Calculated properties

According to hybrid DFT (HSE06), monoclinic Mg4STe2Se (#6) has a mean Te–neighbor distance (4 nearest neighbors) of 2.748 angstrom and a mean Se–neighbor distance (4 nearest neighbors) of 2.620 angstrom.

At the DFT-PBEsol level, monoclinic Sc4Te7Se (#8) shows a mean Te–neighbor distance (4 nearest neighbors) of 2.978 angstrom and a mean Se–neighbor distance (4 nearest neighbors) of 2.885 angstrom.

At the hybrid DFT (HSE06) level, triclinic Cu2Al2Te2SeS (#1) shows a mean Te–neighbor distance (4 nearest neighbors) of 2.609 angstrom.

According to DFT (r2SCAN), monoclinic Sn2Bi2TeS4 (#8) has a mean Te–neighbor distance (4 nearest neighbors) of 3.120 angstrom and a mean S–neighbor distance (4 nearest neighbors) of 2.823 angstrom.

At the DFT (r2SCAN) level, monoclinic Be2Zn2Te3S (#6) shows a mean Te–neighbor distance (4 nearest neighbors) of 2.546 angstrom and a mean S–neighbor distance (4 nearest neighbors) of 2.276 angstrom.

At the DFT (r2SCAN) level, triclinic Zn6S2TeSe3 (#1) shows a mean Te–neighbor distance (4 nearest neighbors) of 2.598 angstrom.

According to DFT (r2SCAN), monoclinic MgCuInTe2S (#8) has a mean Te–neighbor distance (4 nearest neighbors) of 2.710 angstrom and a mean S–neighbor distance (4 nearest neighbors) of 2.490 angstrom.

At the DFT (r2SCAN) level, orthorhombic CdZn3Te3S (#38) shows a mean Te–neighbor distance (4 nearest neighbors) of 2.669 angstrom.

At the DFT (r2SCAN) level, monoclinic Ag2Al2TeSe3 (#5) shows a mean Te–neighbor distance (4 nearest neighbors) of 2.691 angstrom and a mean Se–neighbor distance (4 nearest neighbors) of 2.543 angstrom.

According to DFT (r2SCAN), monoclinic Cd4Hg2S3Te3 (#8) has a mean Te–neighbor distance (4 nearest neighbors) of 2.812 angstrom.